First-principles data

| Crystal | Case | Theory | Remark | Q − Q$_{self}$ for the vacancy hop, with Ir as the self-diffusing atom (barrier difference less binding) [eV] |
|---|---|---|---|---|
| bismuth in place of an iridium atom in amorphous Ir$_{45}$Ta$_{55}$ | arithmetic mean over sites | RPBE on r2SCAN geometries | the same calculation in r2SCAN missed its lab check; a learned potential made the glass; only 1 site gave a value; sites were chosen for an easy hop of the host's atom | -0.81 |